DFT results

rhombohedral vanadium molybdenum carbide (VMoC2) [R3m] was studied in r²SCAN, where its resistivity–mean free path product in the basal plane equals 12.59 10⁻¹⁶ Ω m² and its ρ0λ along c equals 7.313 10⁻¹⁶ Ω m².

tetragonal intermetallic V5Mo2 [I4/mmm] was studied in HSE (remark: without LO-TO splitting), where its top zone-centre optical mode equals 318 cm⁻¹.

InGaSe2 [C2/c] was studied in GGA-PBEsol, where its ρ equals 5.772 g/cc, its average nearest-neighbor distance equals 2.613 Å, its cell parameter a equals 10.10 Å, its b-axis length equals 7.932 Å, its lattice constant c equals 6.271 Å and its conventional unit cell angle β equals 128.4 °.

trigonal Ga4PSb3 [P3m1] (using the In4PSb3 cell parameters) was studied in GGA-PBEsol (remark: without LO-TO splitting), where its top zone-centre optical mode equals 267 cm⁻¹.

tetragonal intermetallic FeMn4 [I4/m] (8 GPa) was studied in r²SCAN, where its magnetic moment per atom equals 0.00 μB/atom.

tetragonal intermetallic HfGa2Al3 [P-4m2] was studied in r2SCAN+SOC, where its formation energy from the elements equals -0.23 eV atom⁻¹.

Within OFR2, monoclinic platinum nickel selenide (PtNiSe4) [P2/m] (using the PtNiS4 cell parameters) is found to have a mean density of states in a window of roughly ±0.2 eV centred on EF of 0.467 states/eV per atom.

monoclinic MgCd2ZnSO3 [Pm] was studied in TPSS (remark: doubtful: it includes the strain energy of another functional's geometry), where its mixing enthalpy with respect to Pm MgCd2ZnO4 and Pm MgCd2ZnS4 equals -2.408 meV per atom.